Calculated properties

Task: estimate the r²SCAN result for Cu<sub>3</sub>Ag<sub>2</sub>Sn [No. 38] (ε_[100] = +1.2%, uniaxial).
Answer: unit-cell parameter a 4.017 Å, length of lattice vector b 3.998 Å, unit-cell edge length c 11.43 Å, density 9.498 g/cm³, average nearest-neighbor distance ⟨d<sub>NN</sub>⟩ 2.651 Å and shortest Cu–neighbor distance in the first coordination shell 2.605 Å

Q: What does GW (G0W0 from r²SCAN) give for Li<sub>2</sub>ZnGeSe<sub>4</sub> [No. 31]?
A: The theoretical energy gap is 2.90 eV.
In the lab, Li2ZnGeSe4 (monoclinic, Pc) shows a band gap of 1.86 eV.